Calculated properties

(0001)-oriented α-Al$_2$O$_3$ with its surface hydroxylated to 15.3 bridging OH per nm², Si atom (in C4H13N2Si; bonded to H and 2 N, and to O of the surface) of the adsorbed product of the step O-H* + SiH(NMe2)3 → O-SiH(NMe2)2* + HNMe2, adsorption density 0.73 nm⁻² by PBEsol ΔSCF on r²SCAN+rVV10 geometries (remark: not checked against measurements; the product may have lower forms) → core-level Si 2p3/2 binding-energy shift (relative to Si bonded to H and 3 N in gaseous SiH(NMe2)3) -0.44 eV
clean W(110) surface, Si atom (in Cl2HSi; bonded to H and 2 Cl, and to 4 W of the surface) of reacted SiHCl3 (split into Cl2HSi (on W) and Cl (on W)), adsorption density 0.88 nm⁻² by RPBE ΔSCF on r²SCAN+rVV10 geometries (remark: not checked against measurements; other products may be lower) → Si 2p3/2 binding energy shift vs. gaseous SiHCl$_3$ (reference Si bonded to H and 3 Cl) after adding the work function of the surface without the adsorbate -4.08 eV
clean MgO(100), Si atom (bonded to 3 H and N, and to O of the surface) of intact adsorbed SiH3(NiPr2), adsorption density 0.71 nm⁻² by HSE06 ΔSCF on r²SCAN+rVV10 geometries (remark: not checked against measurements) → Si 2p3/2 photoelectron binding-energy shift ΔE$_b$, taking Si bonded to 3 H and N in gaseous SiH$_3$(NiPr$_2$) as zero -1.31 eV
bare RuAl(110), Si atom (in ISi; bonded to I, and to 2 Ru of the surface) of reacted SiI4 (split into ISi (on Ru) and 3 × I (on Ru)), coverage 1.00 per nm² by r²SCAN ΔSCF on r²SCAN+rVV10 geometries (remark: not checked against measurements; other products may be lower) → Si 2p3/2 chemical shift from silicon bonded to 4 I in the free SiI$_4$ molecule, vacuum-referenced by adding the adsorbate-free surface's work function -4.49 eV, initial-state Si 2p3/2 binding energy shift (vs. Si bound to 4 I in gaseous SiI$_4$, work function of the adsorbate-free surface added) -2.01 eV, core-hole screening part of ΔE$_B$(Si 2p3/2) relative to Si coordinated by 4 I in SiI$_4$(g), with the adsorbate-free work function Φ added -2.48 eV
(101) surface of α-cristobalite SiO$_2$ with a single-silanol density of 4.9 nm⁻², Si atom (in H4NSi; bonded to 2 H and N, and to O of the surface) of the adsorbed product of the step O-SiH2(NEt2)* + NH3 → O-SiH2(NH2)* + HNEt2 (earlier: SiH2(NEt2)2 binds at O-H and loses NEt2 as HNEt2), adsorption density 0.61 nm⁻² by PBEsol ΔSCF on r²SCAN+rVV10 geometries (remark: not checked against measurements; the product may have lower forms) → core-level Si 2p3/2 binding-energy shift (relative to Si bonded to 2 H and 2 N in gaseous SiH2(NEt2)2) 1.51 eV
pristine (001) facet of C54-type TiSi$_2$, Si atom (in SiH2; bonded to 2 H, and to 2 Si and Ti of the surface) of reacted SiH2I2 (split into SiH2 (on Si and Ti) and 2 × I (on Ti)), adsorption density 0.64 nm⁻² by r²SCAN ΔSCF on r²SCAN+rVV10 geometries (remark: not checked against measurements; the thin slab distorts; the surface is metastable, as it has a lower form; other products may be lower) → Si 2p3/2 CLS (reference: Si bonded to 2 H and 2 I in SiH$_2$I$_2$ gas, adsorbate-free surface WF added) -4.86 eV, Si 2p3/2 core-level shift excluding final-state screening (vs. Si coordinated to 2 H and 2 I in SiH$_2$I$_2$ gas, adsorbate-free substrate work function added) -1.97 eV, final-state (screening) part of the Si 2p3/2 shift (relative to Si bonded to 2 H and 2 I in gaseous SiH2I2, after adding the adsorbate-free surface's work function) -2.89 eV
fully NH-covered TiN(111), with NH on the N sites that continue the bulk lattice, Si atom (in C3H9Si; bonded to 3 C, and to N of the surface) of the adsorbed product of the step N-H* + SiMe3(NMe2) → N-SiMe3* + HNMe2, adsorption density 1.08 nm⁻² by PBEsol ΔSCF on r²SCAN+rVV10 geometries (remark: not checked against measurements; an idealized termination; the product may have lower forms; the hole is probably overscreened in this small cell) → core-level Si 2p3/2 binding-energy shift (relative to Si bonded to N and 3 C in gaseous SiMe3(NMe2), after adding the adsorbate-free surface's work function) -2.44 eV
bare monoclinic ZrO2(-111), Si atom (bonded to 2 N and 2 C) of intact adsorbed SiMe2(NMe2)2, coverage 0.75 per nm² by HSE06 ΔSCF on r²SCAN+rVV10 geometries (remark: not checked against measurements) → Si 2p3/2 CLS w.r.t. Si coordinated to 2 N and 2 C in the free Me2Si(NMe2)2 molecule 0.85 eV
clean Cu(100) surface, Si atom (in C3H9Si; bonded to 3 C, and to 2 Cu of the surface) of the adsorbed product of the step SiMe3(NMe2) → SiMe3* + NMe2*, adsorption density 0.99 nm⁻² by PBEsol ΔSCF on r²SCAN+rVV10 geometries (remark: not checked against measurements; the product may have lower forms) → core-level Si 2p3/2 binding-energy shift (relative to Si bonded to N and 3 C in gaseous SiMe3(NMe2), after adding the adsorbate-free surface's work function) -1.49 eV
unpassivated silicon (100) in the p(2×2) tilted-dimer structure, Si atom (in C6H15O3Si; bonded to H and 3 O) of reacted Si(OEt)4 (split into C6H15O3Si (on Si) and C2H5O (on Si)), adsorption density 0.85 nm⁻² by HSE06 ΔSCF on r²SCAN+rVV10 geometries (remark: not checked against measurements; other products may be lower) → core-level Si 2p3/2 binding-energy shift (relative to Si bonded to 4 O in gaseous Si(OEt)4) 0.66 eV
clean (-111) face of HfO$_2$ in the monoclinic phase, Si atom (bonded to N and 3 C; one of 2 alike) of intact adsorbed SiMe3(NHSiMe3), adsorption density 0.76 nm⁻² by r²SCAN ΔSCF on r²SCAN+rVV10 geometries (remark: not checked against measurements; at best metastable, as a reacted form is lower) → core-level Si 2p3/2 binding-energy shift (relative to Si bonded to N and 3 C in gaseous SiMe3(NHSiMe3)) 0.49 eV, initial-state part of the Si 2p3/2 shift (relative to Si bonded to N and 3 C in gaseous SiMe3(NHSiMe3)) 1.55 eV, final-state (screening) part of the Si 2p3/2 shift (relative to Si bonded to N and 3 C in gaseous SiMe3(NHSiMe3)) -1.06 eV
clean Ru(0001) surface, Si atom (bonded to N and 3 C) of intact adsorbed SiMe3(NMe2), adsorption density 0.99 nm⁻² by r²SCAN ΔSCF on r²SCAN+rVV10 geometries (remark: not checked against measurements; the hole is probably overscreened in this small cell) → core-level Si 2p3/2 binding-energy shift (relative to Si bonded to N and 3 C in gaseous SiMe3(NMe2), after adding the adsorbate-free surface's work function) 0.34 eV, final-state (screening) part of the Si 2p3/2 shift (relative to Si bonded to N and 3 C in gaseous SiMe3(NMe2), after adding the adsorbate-free surface's work function) -1.84 eV